Crystal	Space group	System	Theory	net magnetic moment μ [μ_B/atom]
V2STe2	No. 156	-3.6% equibiaxial strain in (0001)	r2SCAN	0.00
Co2RuSi	No. 225	-	PBE+D2	0.95